{"compound": "BeCu2GeTe4", "space_group": "I-4", "method": "r2SCAN+D3(BJ)", "cell volume per atom [Å^3/atom]": 25.1}
{"compound": "tetragonal ordered Al0.5Ga0.5N", "space_group": "P-4m2, #115", "method": "TPSS", "cell volume per atom [Å^3/atom]": 11.1}